Calculated properties

We ran r2SCAN on a nearest-neighbor P_{C}–B_{C} pair in 4H-SiC (P6₃mc, hexagonal) (4H stacking, Q = 0 e, at C positions with 4-fold (1.89 Å) and 4-fold (1.88–1.90 Å) Si coordination) (remark: such values missed their lab check) and found that its initial-state C 1s binding-energy shift from the perfect crystal (one atom 3.5 Å from the defect's centre) is -0.14 eV, its initial-state C 1s binding-energy shift from the perfect crystal (mean over 4 atoms 4.1 Å from the defect's centre, the lower in value of 2 sorts there) is -0.18 eV, its initial-state C 1s binding-energy shift from the perfect crystal (one atom 4.1 Å from the defect's centre, the higher in value of 2 sorts there) is 0.18 eV and its initial-state C 1s binding-energy shift from the perfect crystal (one atom 4.7 Å from the defect's centre) is -0.23 eV.